r²SCAN+rVV10 run on amorphous SiO2 with 4.1 OH per nm², reaction O-[C3H9Si]* + HfCp2Cl2 → O-Hf(C5H5)2Cl* + [C3H9Si]Cl (HfCp2Cl2 = dichlorobis(cyclopentadienyl)hafnium) at a full inhibitor layer of (dimethylamino)trimethylsilane (bound by SiMe3(NMe2) + H* → SiC3H9* + C2H7N; 2.8 per nm²), less one molecule per cell,, 1.45 nm² cell (remark: not checked against measurements; one patch of a glass that a learned potential made; the slab has a lower form) finished: ΔE, separated reactants → adsorbed products = 0.93 eV, E(separated products) − E(separated reactants) = -0.16 eV